formula  space group  system  theory  remark  result
NaBa2O6I  I4/mmm  S substituting for O, 1 in 18  TPSS  doubtful: it includes the strain energy of another functional's geometry  substitution energy 3.07 eV
ordered AlAs0.4Sb0.6  Cm, No. 8  Bi_Sb defect (site 2 of 2), 1 in every 9 substituted  r²SCAN  -  lattice constant a 7.314 Å; lattice constant b 21.24 Å; lattice constant c 4.231 Å; mean distance from the doped site to its 4 nearest neighbours 2.708 Å; change in volume per atom 0.562 %
rock-salt zirconium nitride  Fm-3m, No. 225  Cr_Zr defect, doped with 12.5% chromium  optB88-vdW  -  density of states within about 0.4 eV of the Fermi level 0.418 states/eV per atom; spin polarisation near the Fermi level -6.30 %; net spin moment of the cell 0.990 μB; largest spin moment on one atom 1.485 μB
Mg1 Ra2 Sb2  Ibam, No. 72  neutral Sb_i defect, 30-atom supercell, referenced to the pure elements  TPSS  doubtful: it includes the strain energy of another functional's geometry  formation energy 1.72 eV